First-principles data

DFT (LDA) predicts that a neutral native germanium interstitial (Ge_i) in trigonal Ge3Si3N8 (P31c) (28-atom cell, μi = μi(pure element)) (remark: doubtful: it includes the strain energy of another functional's geometry) has a formation energy of 3.98 eV. DFT-PBE predicts that the (11-20) surface of Al2GaP2As (P3m1) (3.9 Å film) has an ionization energy of 5.74 eV. DFT-PBE predicts that a (11-20)-oriented rhombohedral Pb2SSe surface (R-3m) (4.3 Å thick film) has an electron affinity of 3.16 eV. RPBE gives a (001)-oriented monoclinic HfZrO4 surface (P21/m) (7.1 Å thick film) (remark: doubtful: the cells may differ in a second way, such as a distortion that only some of them made, so their differences needn't come from the stated change) a calculated band gap of 3.77 eV. DFT-PBEsol gives a neutral vacancy on the zirconium sublattice (V_Zr) (site 1 of 2) in monoclinic Hf2Zr3N5 (C2/m) (simulation box of 30 atoms) a density of states within about 0.4 eV of the Fermi level of 0.257 states/eV per atom. DFT (LDA) predicts that Nb2W2S5Se3 (P3m1) (remark: doubtful) has a density of states within about 0.4 eV of the Fermi level of 0.371 states/eV per atom. DFT-PBEsol gives Zn3CdO4 (P-43m) a volume of 12.8 Å³ per atom. DFT-PBE gives a neutral vacancy on the aluminum sublattice (V_Al) (next to 1 C and 3 N) in rhombohedral Al6C3N2 (R-3m) (simulation box of 33 atoms) (remark: doubtful) a net spin moment of the cell of 0.125 μB and a largest spin moment on one atom of 0.025 μB. DFT-PBE gives a sheet of monoclinic W2SSe3 (P2/m) (1-layer) a hole mass (harmonic mean over directions) of 0.442 m_e. DFT-PBEsol predicts that trigonal In2NP (P3m1) has a lattice constant a of 3.820 Å, a lattice constant c of 6.382 Å, a density of 5.654 g/cm³, a mean distance to the nearest neighbour of 2.268 Å and a shortest distance between two atoms of 2.166 Å. DFT-PBE predicts that a neutral vacancy on the titanium sublattice (V_Ti) in orthorhombic TiO2 (Pnma) (simulation box of 24 atoms) has a net spin moment of the cell of 2 μB and a largest spin moment on one atom of 0.693 μB. r2SCAN+rVV10 gives tantalum at the titanium position (Ta_Ti) in tetragonal ZrTiCoSi2 (I-4m2) (doped with 11.1% tantalum) a density of states within about 0.4 eV of the Fermi level of 0.574 states/eV per atom, a spin polarisation near the Fermi level of 32.67 %, a net spin moment of the cell of 15.37 μB and a largest spin moment on one atom of 1.296 μB.